## Sr3Ga4O9 in P-1, interstitial Na
the study of a defect (r²SCAN, against HSE06's band edges) results
defect formation energy for a midgap Fermi level, minimized over the allowed atomic chemical potentials: -0.75 eV
interstitial formation energy at mid-gap (elemental reference): -1.39 eV

## Ag2HgSnTe3S(010) in Cm, monoclinic
r²SCAN+rVV10 results
surface formation energy: 0.42 J/m^2

## Cu3Pd13S7(10-11) in R3m, rhombohedral
RPBE results
surface formation energy: 0.67 J/m^2

## LaGeSbO6 in P312
TASK results
computed difference between the minimum direct gap and the fundamental gap with the TASK functional: 0.23 eV